r²SCAN predicts that Li₂ZnSnTe₄ (lithium zinc tin telluride) in I-42m, no. 121 (face: (0 0 1)) (remark: with most of the surface rearranged) has an area fraction of {001} facets in the Wulff shape of 11 %.

r²SCAN predicts that Hf2Zr8MnBi5 in I422 has an area fraction of {001} facets in the Wulff shape of 1.6 %.

r2SCAN+rVV10 gives Ag₂CdSiS₄ in I-4, no. 82 an area fraction of {001} facets in the Wulff shape of 0.0 %.

r²SCAN predicts that V7In in I4/mmm has an area fraction of {001} facets in the Wulff shape of 19.9 %.

r²SCAN gives Rb₃Ta(O₂)₄ in I-42m, no. 121 an area fraction of {001} facets in the Wulff shape of 6.9 %.

r2SCAN+rVV10 predicts that stannite Cu2BeSnSe4 in I-42m has an area fraction of {001} facets in the Wulff shape of 14 %.

r2SCAN+rVV10 predicts that LiIrGe₄ (lithium iridium germanide) in I4/mcm, no. 140 has an area fraction of {001} facets in the Wulff shape of 10.6 %.

r2SCAN+rVV10 gives KAg2AsO4 in I-42m an area fraction of {001} facets in the Wulff shape of 7.9 %.

r²SCAN predicts that Ba3Nb2S7 in I4/mmm has an area fraction of {001} facets in the Wulff shape of 36.6 %.

r2SCAN+rVV10 gives LaCoSb2 in P4/nmm an area fraction of {001} facets in the Wulff shape of 4.2 %.

r2SCAN+rVV10 gives CuZn2InSe4 in I-42m an area fraction of {001} facets in the Wulff shape of 2.5 %.

r2SCAN+rVV10 predicts that famatinite-type Cu₃SbSe₄ has an area fraction of {001} facets in the Wulff shape of 2.5 %.

r²SCAN gives Sr₃CdO (strontium cadmium oxide) in P4/mmm, no. 123 an area fraction of {001} facets in the Wulff shape of 8.9 %.

r2SCAN+rVV10 predicts that AgMg2AlTe4 in I-42m has an area fraction of {001} facets in the Wulff shape of 3.9 %.

r²SCAN gives Nb₃Si (niobium silicide) in I-4, no. 82 an area fraction of {001} facets in the Wulff shape of 0.9 %.

r²SCAN predicts that Ba3Ta2O7 in I4/mmm has an area fraction of {001} facets in the Wulff shape of 47 %.